DFT results

formula	case	functional	remark	Ru 3d5/2 core-level shift with respect to the substrate line [eV]
clean RuAl(110)	surface Ru atom (bonded to 6 Al and 4 Ru, and to Si and I of the adsorbate; 0.2 Å above the adsorbate-free surface's top heavy atom) beside reacted SiH2I2 (split into SiH (on Ru), H (on Ru), I (on Ru) and I (on Al and Ru)), θ = 1.00 nm⁻²	RPBE ΔSCF on r2SCAN+rVV10 geometries	its lab check passed, but had no case like this; other products may be lower	0.40